Calculations on Co3Pt5 (110) (space group P4/mmm, tetragonal) (9.5 Å thick film) with r2SCAN yield a DOS within ~0.2 eV of EF of 0.787 states/eV per atom, a spin polarisation in the vicinity of the Fermi level of -56.92 % and a highest spin magnetic moment among all atomic sites of 2.273 μB. Calculations on V2Ru (10-10) (space group P-3m1, trigonal) (10.9 Å thick film) with PBEsol yield a DOS within ~0.2 eV of EF of 0.940 states/eV per atom. With r2SCAN, we obtain for Ta3WMo2 (100) (space group Cmmm, orthorhombic) (11.5 Å thick film) a DOS within ~0.2 eV of EF of 0.749 states/eV per atom. With r2SCAN, we obtain for Co2PdNi6 (001) (space group C2/m, monoclinic) (21.3 Å thick film) a DOS within ~0.2 eV of EF of 1.049 states/eV per atom, a spin polarisation in the vicinity of the Fermi level of -73.23 % and a highest spin magnetic moment among all atomic sites of 2.047 μB.